First-principles data

According to HSE06 hybrid DFT, V6BC3 (C2/m, no. 12) (remark: doubtful: it includes the strain energy of another functional's geometry) has an energy relative to the composition-weighted average of V3C2 and V3B2 in their Cmcm forms of 47.47 meV per atom.